{"compound": "LaHf2Ir2", "space_group": "I4/mmm", "system": "neutral Hf on the La site (Hf_{La}), 25-atom cell, from the pure elements", "method": "PBEsol", "E_f [eV]": 1.7}
{"compound": "Ag7Cu2", "space_group": "R-3", "system": "neutral Ag vacancy (next to 6 Ag and 6 Cu), 36-atom cell, Cu-rich", "method": "PET-OMat-S (machine-learned potential)", "E_f [eV]": 0.8}
{"compound": "CaTa2O6", "space_group": "C2/m", "system": "neutral Ta vacancy, 36-atom cell, from the pure elements", "method": "r²SCAN+rVV10", "E_f [eV]": 14.9}
{"compound": "W2Mo3S6Se4", "space_group": "Cm", "system": "neutral vacant Mo site (Va_{Mo}) (site 1 of 3), 30-atom cell, from the pure elements", "method": "rVV10", "E_f [eV]": 5.5}
{"compound": "Co2AgCu2Al5", "space_group": "Cm", "system": "neutral vacant Al site (Va_{Al}) (6-fold site), 30-atom cell, from the pure elements", "method": "PET-OMAD-S (machine-learned potential)", "E_f [eV]": 2.4}
{"compound": "In3PAs2", "space_group": "P2_1", "system": "neutral vacant As site (Va_{As}) (site 1 of 2), 24-atom cell, from the pure elements", "method": "OFR2", "remark": "doubtful: it includes the strain energy of another functional's geometry", "E_f [eV]": 2.6}
{"compound": "MgZn7S7Te", "space_group": "P1", "system": "neutral vacant S site (Va_{S}) (site 5 of 7), 32-atom cell, from the pure elements", "method": "PBEsol", "E_f [eV]": 3.4}
{"compound": "BaCaMgZn", "space_group": "F-43m", "system": "neutral Ca on the Mg site (Ca_{Mg}), 32-atom cell, from the pure elements", "method": "PBEsol", "E_f [eV]": 0.6}